1. Mg4HfSnO8 (F-43m), antimony substitutional on tin, 1 in every 4 substituted: PBEsol substitution energy 1.56 eV
2. Mo2S2SeTe (P3m1), neutral tellurium-on-sulfur antisite defect (site 2 of 2), vs. pure elements, 24 atoms/cell: r2SCAN+D3(BJ) formation energy 1.23 eV
3. SmCoSb2 (P4/nmm): r2SCAN density of states within about 0.2 eV of the Fermi level 1.313 states/eV per atom, spin polarisation near the Fermi level 59.69 %, largest spin moment on one atom 5.598 μB
4. RuIn3, thin film exposing the (100) face, thickness: approx. 7 Å: HSEsol+SOC theoretical band gap 0.00 eV
5. In2SnSiO6 (P31m): HSE06+BSE median energy of the optical transitions 6.563 eV
6. Pt5PdCo5Ni (Cm): EAM (force field) shear modulus (Hill average) 64.47 GPa, Young's modulus (Hill average) 176.8 GPa, highest zone-centre vibration of the computed cell 250.7 cm⁻¹, Poisson's ratio (Hill average) 0.371, longitudinal speed of sound in a polycrystal 4.511 km/s, transverse speed of sound in a polycrystal 2.043 km/s
7. Ir3Pt (I4/mmm), (100)-oriented surface, d_slab = 3.8 Å: vdW-DF2 (remark: doubtful: it includes the strain energy of another functional's geometry) surface energy 2.08 J/m2
8. Zn4S2SeTe (P3m1), neutral selenium-on-sulfur antisite defect (site 2 of 4), vs. pure elements, 48 atoms/cell: SevenNet-l3i5 (machine-learned potential) formation energy 0.11 eV
9. Sr2Pd3Au3Ga2 (C2/m): r2SCAN volume 20.6 Å³/atom
10. Hf3RhCoCuAl3 (P-6), neutral Hf vacancy, 27-atom cell: r2SCAN mean outward shift of the defect site's first shell of neighbours -0.063 Å, largest shift of a host atom 0.603 Å
11. ScPS4, Sn substituting for Sc in a sheet, 1 in 6: LDA (remark: doubtful: it includes the strain energy of another functional's geometry) substitution energy 4.85 eV
12. Pd6Sb2P (P-62m), (10-10)-oriented surface, d_slab = 6.0 Å: optB88-vdW work function 4.82 eV